At the GGA-PBEsol level, FePdOTe [P4/nmm] (uniaxial ε_[110] = -1.5%, ε⊥ = 0) shows a magnetic moment of 0.76 μB per atom. According to DD-r2SCANH, Ta2SrBa3S9 [P-3m1] has a calculated band gap of 1.72 eV. According to GGA-PBEsol, Sr2ScTaO6 [P4/mmm] has a volume of 13.2 Å³ per atom. According to vdW-DF-C09, Fe3MoSi2 [P4/mmm] (+1.6% axial strain in the [001] direction) has a volume of 11.2 Å³ per atom. At the HSE level, AlYLu2O6 [R-3] (cell parameters taken from La2YAlO6) shows a calculated band gap of 5.31 eV. According to GGA-PBEsol, MoNb4 [I4/m] ((001) biaxial strain, ε∥ = +1%, ε⊥ = 0) has a density of states within about 0.2 eV of the Fermi level of 1.133 states/eV per atom, an energy relative to the unstrained cell of 4.412 meV/atom and a mean in-plane stress, positive in tension of 4.087 GPa. According to HSE, Rb5H4Cl [Immm] has a calculated band gap of 4.17 eV. At the HSE level, AgTlGeSe4 [I-4] (on the lattice of AgInGeSe4) shows a calculated band gap of 1.15 eV. According to GGA-PBEsol, Ga5P2As2Sb [I-4m2] has a bulk modulus of 70 GPa. At the r2SCAN+D3(BJ) level, LaFBr2 [P63/mmc] (-1.5% uniaxial strain along [11-20]) shows an energy relative to the unstrained cell of 1.442 meV/atom and a uniaxial stress, positive in tension of -1.152 GPa. At the GGA-PBEsol level, Cu4Sc3Si2 [P-62m] shows a density of states within about 0.2 eV of the Fermi level of 0.559 states/eV per atom, a shear modulus (Hill average) of 67.78 GPa, a Young's modulus (Hill average) of 171.5 GPa, an elastic constant C11 of 196.4 GPa, an elastic constant C12 of 66.21 GPa and an elastic constant C13 of 96.49 GPa. At the DFT-LDA level, AuYGe [P6_3mc] shows a formation energy of -0.96 eV per atom. At the r2SCAN+rVV10 level, ZnPd2Zr [P6_3/mmc] shows a formation energy of -0.68 eV per atom. According to HSE, SnAg2SSe2 [Cmc2_1] has a calculated smallest direct gap of 0.884 eV. At the r2SCAN+D3(BJ)-ATM level, AuInPd2 [P4mm] shows a formation energy of -0.33 eV per atom. At the r²SCAN level, ZnCuMg [I4mm] shows a resistivity times mean free path, ρλ (in the basal plane) of 9.489 10⁻¹⁶ Ω m² and a resistivity times mean free path, ρλ (along c) of 10.59 10⁻¹⁶ Ω m². At the MACE-MPA-0 (machine-learned potential) level, In4IrPdLa2 [Amm2] shows a shear modulus (Hill average) of 24.86 GPa, a Young's modulus (Hill average) of 66.74 GPa, a highest zone-centre vibration of the computed cell of 141.5 cm⁻¹, an energy of mixing from LaIrIn2 and LaPdIn2 in the Cmcm structure of 1.990 meV/atom, a Poisson's ratio (Hill average) of 0.342 and a longitudinal speed of sound in a polycrystal of 3.403 km/s. At the HSE level, MgLa2 [Cmcm] (-1% biaxial strain in the (001) plane) shows a volume of 33.9 Å³ per atom. At the rVV10 level, SnSeS4 [P2/m] (at 4 GPa) (remark: without LO-TO splitting) shows a highest zone-center phonon of 329 cm⁻¹. At the DFT-LDA level, PdHfSi [P-62m] (remark: doubtful: it includes the strain energy of another functional's geometry) shows a formation energy of -0.97 eV per atom. At the HSE level, Ir2TiHf [Imma] shows a calculated band gap of 0.00 eV. According to SG4, Ag5Cu [Pmmm] has a formation energy of 0.05 eV per atom. At the r²SCAN level, RuZrK2O6 [Fm-3m] (remark: doubtful: a missing or small moment may come from starting with too little spin, or none) shows a density of states within about 0.2 eV of the Fermi level of 0.508 states/eV per atom. At the r²SCAN level, TlTeS [P1] shows a longest distance from Te to its first shell of neighbours of 3.272 Å. According to r²SCAN, Zn2BeMnO4 [I-42m] (-1.6% axial strain in the [110] direction) has a magnetic moment of 0.62 μB per atom. According to PET-OMAD-S (machine-learned potential), GeSi3C6 [Cm] (at 15 GPa) has a lowest optical phonon at the zone centre (negative if imaginary) of 146.3 cm⁻¹. According to HSE, InSr3O [Pm-3m] has a lowest optical phonon at the zone centre (negative if imaginary) of 79.95 cm⁻¹. At the r²SCAN level, HgBeSi2P4 [I-4] shows a volume of 18.8 Å³ per atom. According to HISS, Cd3MgS4 [P3m1] has a lowest optical phonon at the zone centre (negative if imaginary) of 38.60 cm⁻¹. According to WC, indium monophosphide [P-6m2] has a density of states within about 0.2 eV of the Fermi level of 0.483 states/eV per atom and a mean Fermi velocity of 8.579 10⁵ m/s. At the DFT-LDA level, ScZn2BiO6 [R3] shows a mean electronic relative permittivity of 5.682 and a long-wavelength refractive index (mean over directions) of 2.384. At the PET-OMAD-S (machine-learned potential) level, ruthenium tetraphosphide [P2_1/c] (cell parameters taken from CdP4) shows a lowest optical phonon at the zone centre (negative if imaginary) of -102.7 cm⁻¹.